| Crystal | Space group | System | Method | Remark | Net magnetic moment [μB per atom] |
|---|---|---|---|---|---|
| Fe2HfF8 | I-42m | - | PBEsol | - | 0.73 |
| CdI2-type vanadium dibromide | - | 2D sheet, 1-layer | rVV10 | not the ground state | 1.00 |